Computed values

Within HSE06 hybrid DFT, Ti₂CoNi₂Si₄ (P3m1) is found to have a density of states within about 0.4 eV of the Fermi level of 0.226 states/eV per atom.

Within PBEsol+D3, a freestanding sheet of beta-As₂Te₃ (R-3m) (2 layers) is found to have a theoretical smallest direct gap of 0.573 eV. Measurements on bulk As2Te3 (monoclinic, C2/m) find a band gap of 1.0 eV (0 K).

Within r2SCAN meta-GGA, Mg2C (Fm-3m) is found to have a formation energy of 0.12 eV/atom.

Pt₄Cu₅Ge (P-1) was studied in DFT-LDA, where its density of states within about 0.2 eV of the Fermi level equals 0.316 states/eV per atom.